Simulation summary

At the transition-state theory on rev-vdW-DF2//r2SCAN+rVV10 level, the reaction O-H* + Hf(NMe2)4 → O-Hf(NMe2)3* + HNMe2 (Hf(NMe2)4 = tetrakis(dimethylamido)hafnium) at a full inhibitor layer of (dimethylamino)dimethyl(3,3,3-trifluoropropyl)silane (bound by SiMe2(C2H4CF3)(NMe2) + H* → SiC5H10F3* + C2H7N; 1.7 per nm²), less one molecule per cell, on amorphous HfO2 with 6.7 OH per nm² (1.19 nm² cell, gas at 10 Pa) (remark: not checked against measurements; from a constrained structure, not a true saddle; one patch of a glass that a learned potential made; the true top may be higher; with estimated vibrations) shows a log10 of the net rate per site in s⁻¹, ignoring competing reactions (150 °C) of 0.9, a log10 of the net rate per site in s⁻¹, ignoring competing reactions (250 °C) of -0.7 and a log10 of the net rate per site in s⁻¹, ignoring competing reactions (350 °C) of -1.8.
According to transition-state theory on r2SCAN+rVV10, the reaction O-[C3H9Si]* + SiH2I2 → O-SiH2I* + [C3H9Si]I at a full inhibitor layer of (dimethylamino)trimethylsilane (bound by SiMe3(NMe2) + H* → SiC3H9* + C2H7N; 2.8 per nm²) on a-SiO2 with a surface OH coverage of 4.1 per nm² (1.45 nm² cell, gas at 10 Pa) (remark: not checked against measurements; one patch of a glass that a learned potential made; the slab has a lower form; with estimated vibrations) has a log10 of the net rate per site in s⁻¹, ignoring competing reactions (250 °C) of -20.1, a log10 of the net rate per site in s⁻¹, ignoring competing reactions (400 °C) of -15.8 and a log10 of the net rate per site in s⁻¹, ignoring competing reactions (550 °C) of -13.1.